Computed values

BaPdSc2O6 (space group P-1) by r²SCAN -> average volume per atom 13.6 Å3/atom
CoBe3O (101) (space group P-4m2), spin polarization neglected by GGA-PBEsol -> E_surf 2.28 J/m²
CoIrBe2 (space group Fm-3m) by r²SCAN -> computed energy gap 0.00 eV
NbWCo4 (space group F-43m) by r²SCAN -> net magnetization 1.25 μB per atom
Pd2SnS12 (space group P-1) by r²SCAN+rVV10 -> heat of formation -0.18 eV/atom
Co6IrPd (space group Fm-3m), double counting: fixed, bands: pbesol, kelvin: 600 by PBEsol+DMFT at 600 K with a fixed double counting, paramagnetic -> DMFT bandgap Eg in the PM phase 0.0 eV, effective mass enhancement from dynamical mean-field theory 2.30, γ_DMFT per f.u. 119.8 mJ/(mol K²), largest long-lived local moment of the paramagnet along a single axis from dynamical mean-field theory 0.90 Bohr magnetons, largest DMFT instantaneous local moment m_inst along the spin quantisation axis 1.68 Bohr magnetons
HfGeAs2 (space group Pmm2) by r²SCAN+rVV10 -> average volume per atom 19.2 Å3/atom
BaPd2Si2 (space group C2/c), spin polarization neglected by r²SCAN -> computed energy gap 0.00 eV